DFT results

B3LYP predicts that CaCu3Si4O12 in Im-3 has a bulk modulus B_0 of 261 GPa.
PET-MAD-S 1.6+D3(BJ) (machine-learned potential) gives Te₂BiAsCl₂ in Cm a bulk modulus B_0 of 21 GPa.
MACE-MPA-0 (machine-learned potential) predicts that ordered ScNbFeSi₀.₅Ge₁.₅ in Cm has a bulk modulus B_0 of 132 GPa.
PBEsol gives Fe₃CaO₄ in Pm-3m a bulk modulus B_0 of 175 GPa.
PBEsol gives CsIBr in Cm a bulk modulus B_0 of 8 GPa.
SevenNet-0 (machine-learned potential) gives LaBa₂O₃ in Immm a bulk modulus B_0 of 64 GPa.
PET-OMat-S (machine-learned potential) gives KCsTe in P4/nmm a bulk modulus B_0 of 12 GPa.
PBEsol gives ordered BeSn₀.₅Si₀.₅P₂ in I-4 a bulk modulus B_0 of 87 GPa.
MACE-MPA-0 (machine-learned potential) predicts that Sc₂Ba₂Sb₂P in I4/mmm has a bulk modulus B_0 of 39 GPa.
r2SCAN predicts that tetragonal GeS₂ in I-42d has a bulk modulus B_0 of 24 GPa. Experiment gives GeS2 (amorphous) a bulk modulus of 13.5 GPa.
PET-OMat-S (machine-learned potential) gives Rh₂Cr₂VTa₇ in Cm a bulk modulus B_0 of 211 GPa.
PBEsol gives IrFeV₃Ta₃ in R3 a bulk modulus B_0 of 243 GPa.